Calculated properties

r2SCAN molecular dynamics run on bare bixbyite In2O3(111), recoil ejection of O from the surface, kick 50° from the outward normal at a random open azimuth to the O atom, which has 3 O-In bonds to the surface and is outermost, 1.78 nm² cell at 0 K, one trajectory after a recoil of 7.885 eV finished: upward displacement of the O atom at 8.68 fs = 0.52 Å, upward displacement of the O atom at 19.33 fs = 1.05 Å, upward displacement of the O atom at 32.54 fs = 1.54 Å, upward displacement of the O atom at 52.5 fs = 2.04 Å
PBEsol + Landauer transport run on Mg at the Σ3 (111)[1-10] symmetric tilt grain boundary (coherent twin) in fcc Ir, substituting for Ir, 5.21 solute atoms per nm² (remark: the same calculation in r2SCAN missed its lab check on pure metals' clean boundaries; may not be converged) finished: excess specific resistance relative to the clean boundary = 0.577 fΩ m², ASR (area-specific resistance) = 0.673 fΩ m², mean reflection coefficient for electrons = 56.3 %, areal Landauer conductance = 0.8373 ×10¹⁵ S/m²
DFT-HSE06 run on a C dangling bond (backed by three Si) with added CH3 near the interface of SiO2 on the polar faces of 4H-SiC, 0.9 Å into the 4H-SiC from interface 2, the C face, (000-1), of 4H-SiC against SiO2 (remark: one site in one model; the site was built around H, so may be tight; a lower structure may be missing; its depth differs with its charge; not checked against measurements) finished: free-radical CH3 binding energy (positive for binding), total charge 0 unchanged = 2.35 eV, binding energy (positive if bound) relative to a free CH3 radical (Fermi level at the VBM of 4H-SiC) = 2.35 eV, binding energy (positive if bound) relative to a free CH3 radical (Fermi level at mid-gap of 4H-SiC) = 2.35 eV, binding energy (positive if bound) relative to a free CH3 radical (Fermi level at the CBM of 4H-SiC) = 1.05 eV
r2SCAN on HSE06 geometries run on 4H-carborundum, complex formed by a Cl-on-C substitution and a vanadium-on-Si substitution, 4H polytype, charge -1, spin 3/2, on the hexagonal site of C and the hexagonal site of Si, about Cs symmetry, nucleus: Si with 4 C at 1.84 to 1.91 Å, 2.78 Å from the atom with the most spin finished: N↑ − N↓ in the atom's Voronoi cell = 0.071 electrons